The reaction Si-F + HF → Si-F + HF of one molecule with one Si-F bond in FSG (SiOF) with 7 at.% F (modeled as Si₃₆F₈O₆₈) (at one 1.58 Å bond picked for a low transition state, with the attacked Si bonded to F at 1.58, O at 1.60, O at 1.61 and O at 1.61 Å, and the leaving F to Si at 1.58 Å, the 1st of 2 such, with the molecule beside it, before it reacts) was studied in r2SCAN+rVV10 (remark: the glass is a bond-switching model), where its distance between the attacked Si and the leaving F equals 1.58 Å, its Si···F separation of the attacked centre and the guest molecule's F equals 2.93 Å, its interatomic distance between the reacting molecule's F and the migrating H equals 0.94 Å and its internuclear distance r from the migrating H to the leaving-group F equals 2.81 Å.